DFT-r2SCAN run on Ta3Si5C8 (space group Pm), neutral Si vacancy (site 4 of 5), 32-atom cell finished: mean outward shift of the defect site's first shell of neighbours = 0.213 Å, largest shift of a host atom = 0.264 Å
DFT-r2SCAN run on Y2VIr3 (space group R-3m), neutral Ir vacancy, 24-atom cell finished: mean outward shift of the defect site's first shell of neighbours = 0.010 Å, largest shift of a host atom = 0.098 Å
DFT-r2SCAN run on As4IrNi3Y2 (space group P-4m2), neutral Ir on the Ni site (4-fold site), calculated in a cell of 30 atoms finished: mean outward shift of the defect site's first shell of neighbours = 0.110 Å, largest shift of a host atom = 0.184 Å
r2SCAN+rVV10 run on Mo3Se7TeW (space group Pm), neutral W on the Mo site (next to 6 Se), calculated in a cell of 24 atoms finished: mean outward shift of the defect site's first shell of neighbours = -0.001 Å, largest shift of a host atom = 0.008 Å
r2SCAN+D3(BJ) run on GeNO2 (space group Pm), neutral O vacancy (site 3 of 4), 32-atom cell finished: mean outward shift of the defect site's first shell of neighbours = -0.152 Å, largest shift of a host atom = 0.204 Å
DFT-r2SCAN run on C2HfN2Nb3 (space group Cm), neutral vacant C site (next to 2 Hf and 4 Nb), calculated in a cell of 32 atoms finished: mean outward shift of the defect site's first shell of neighbours = 0.025 Å, largest shift of a host atom = 0.100 Å
DFT-PBEsol run on Br2CuFeI2 (space group C2), neutral vacant Cu site, calculated in a cell of 30 atoms (remark: not the ground state) finished: mean outward shift of the defect site's first shell of neighbours = 0.013 Å, largest shift of a host atom = 0.127 Å
DFT-r2SCAN run on Hf3ZrC3N (space group Cm), neutral N vacancy (next to 3 Hf and 3 Zr), 48-atom cell finished: mean outward shift of the defect site's first shell of neighbours = 0.086 Å, largest shift of a host atom = 0.097 Å
DFT-r2SCAN run on Fe3Pd13 (space group Amm2), neutral Pd vacancy (site 4 of 7), 32-atom cell finished: mean outward shift of the defect site's first shell of neighbours = -0.040 Å, largest shift of a host atom = 0.115 Å
DFT-r2SCAN run on Pb4S3Se (space group Fmm2), neutral S on the Pb site (next to 5 S and 1 Se), calculated in a cell of 32 atoms finished: mean outward shift of the defect site's first shell of neighbours = 0.088 Å, largest shift of a host atom = 0.295 Å
DFT-r2SCAN run on N6NbTi4Zr (space group P3m1), neutral vacant N site (site 3 of 6), calculated in a cell of 48 atoms finished: mean outward shift of the defect site's first shell of neighbours = 0.045 Å
DFT-r2SCAN run on Ni6AuZn5 (space group P2/m), neutral Zn vacancy (next to 8 Ni and 4 Zn), 24-atom cell finished: mean outward shift of the defect site's first shell of neighbours = -0.042 Å, largest shift of a host atom = 0.070 Å
DFT-r2SCAN run on Ir6NiRu (space group P4/mmm), neutral Ru on the Ni site, calculated in a cell of 32 atoms finished: mean outward shift of the defect site's first shell of neighbours = -0.001 Å, largest shift of a host atom = 0.019 Å
DFT-r2SCAN run on Cd3S4Se2Zn3 (space group P-4m2), neutral Cd on the Zn site (next to 2 S and 2 Se), calculated in a cell of 24 atoms finished: mean outward shift of the defect site's first shell of neighbours = 0.157 Å, largest shift of a host atom = 0.161 Å
DFT-PBEsol run on L12 CrNi3, neutral Ni on the Cr site, calculated in a cell of 32 atoms finished: mean outward shift of the defect site's first shell of neighbours = 0.006 Å, largest shift of a host atom = 0.006 Å
DFT-r2SCAN run on GeRhSi2Sr (space group I4mm), neutral vacant Sr site, calculated in a cell of 25 atoms finished: mean outward shift of the defect site's first shell of neighbours = -0.083 Å, largest shift of a host atom = 0.180 Å
DFT-r2SCAN run on Cu2Ga2Y (space group I4/mmm), neutral vacant Y site, calculated in a cell of 25 atoms finished: mean outward shift of the defect site's first shell of neighbours = 0.005 Å, largest shift of a host atom = 0.084 Å
DFT-r2SCAN run on Sc2IrAl (space group Fm-3m), neutral Al vacancy, 32-atom cell finished: mean outward shift of the defect site's first shell of neighbours = -0.118 Å, largest shift of a host atom = 0.118 Å
DFT-r2SCAN run on Ti2CrCo (space group P4/mmm), neutral Ti vacancy, 32-atom cell finished: mean outward shift of the defect site's first shell of neighbours = 0.024 Å, largest shift of a host atom = 0.169 Å
DFT-r2SCAN run on FeHf6Ni (space group C2/m), neutral vacant Hf site (12-fold site), calculated in a cell of 32 atoms finished: mean outward shift of the defect site's first shell of neighbours = 0.037 Å, largest shift of a host atom = 0.217 Å
DFT-r2SCAN run on Hf3Ge (space group P1), neutral Hf vacancy (next to 3 Ge and 10 Hf), 32-atom cell finished: mean outward shift of the defect site's first shell of neighbours = 0.009 Å, largest shift of a host atom = 0.211 Å
DFT-r2SCAN run on IrPdNi2Si2 (space group P4mm), neutral Pd-on-Si antisite (next to 1 Ir, 4 Ni and 4 Pd), 24-atom cell finished: mean outward shift of the defect site's first shell of neighbours = 0.117 Å, largest shift of a host atom = 0.258 Å
DFT-r2SCAN run on Ag14GaSn (space group Amm2), neutral vacant Ag site (site 4 of 7), calculated in a cell of 32 atoms finished: mean outward shift of the defect site's first shell of neighbours = -0.029 Å, largest shift of a host atom = 0.059 Å
DFT-r2SCAN run on CoRhV6 (space group Pm-3), neutral Co on the vanadium site, calculated in a cell of 32 atoms finished: mean outward shift of the defect site's first shell of neighbours = -0.015 Å, largest shift of a host atom = 0.035 Å
DFT-r2SCAN run on BiK2Rb (space group Fm-3m), neutral vacant Rb site, calculated in a cell of 32 atoms finished: mean outward shift of the defect site's first shell of neighbours = -0.304 Å, largest shift of a host atom = 0.304 Å
DFT-PBEsol run on CaAl3Ge (space group P1), neutral Al vacancy (site 2 of 3), 25-atom cell finished: mean outward shift of the defect site's first shell of neighbours = -0.406 Å, largest shift of a host atom = 0.654 Å
r2SCAN+rVV10 run on Nb2Se2Te4W (space group P3m1), neutral vacant Se site (site 2 of 2), calculated in a cell of 36 atoms finished: mean outward shift of the defect site's first shell of neighbours = -0.006 Å, largest shift of a host atom = 0.114 Å
DFT-r2SCAN run on GaIn3N6Sc2 (space group Pm), neutral In on the Sc site (site 2 of 2), calculated in a cell of 24 atoms finished: mean outward shift of the defect site's first shell of neighbours = 0.034 Å, largest shift of a host atom = 0.053 Å
DFT-r2SCAN run on AgBaSi (space group Immm), neutral vacant Ba site, calculated in a cell of 24 atoms finished: mean outward shift of the defect site's first shell of neighbours = 0.014 Å, largest shift of a host atom = 0.222 Å
DFT-r2SCAN run on AlAsNi5 (space group P4/mmm), neutral vacant Al site, calculated in a cell of 28 atoms finished: mean outward shift of the defect site's first shell of neighbours = -0.044 Å, largest shift of a host atom = 0.060 Å
DFT-r2SCAN run on Ga4InN5 (space group Cm), neutral vacant Ga site (site 1 of 4), calculated in a cell of 30 atoms finished: mean outward shift of the defect site's first shell of neighbours = 0.225 Å, largest shift of a host atom = 0.280 Å
DFT-HSE06 run on Br2CsFSn (space group P-1), neutral vacant Cs site, calculated in a cell of 30 atoms finished: mean outward shift of the defect site's first shell of neighbours = 0.158 Å, largest shift of a host atom = 0.340 Å